DFT results

| compound | symmetry | system | functional | result |
|---|---|---|---|---|
| hexagonal GST-147 | - | - | rev-vdW-DF2 | volume per atom 31.6 Å^3/atom |
| Mg<sub>5</sub>Hg<sub>3</sub>S<sub>4</sub>Se<sub>4</sub> | R3m, no. 160 | -1.5% biaxial strain in the (0001) plane | PBE | energy difference ΔE with respect to the unstrained lattice 3.284 meV/atom; average in-plane stress (σ<sub>xx</sub> + σ<sub>yy</sub>)/2 (tensile > 0) -1.305 GPa |